Simulation summary

| formula | space group | method | remark | highest phonon wavenumber at q = 0 (without LO–TO splitting) [1/cm] |
|---|---|---|---|---|
| SnSb4Se7 | P-3m1 | r2SCAN+rVV10 | without LO-TO splitting | 207 |